Calculated properties

Formula & Symmetry & Method & Remark & ΔH_mix relative to TiSiO4 (P2) and ZrSiO4 (P2) [meV/atom] \\
\hline
ZrTi2Si3O12 & P1 & HSE06 & doubtful: it includes the strain energy of another functional's geometry & -1.322 \\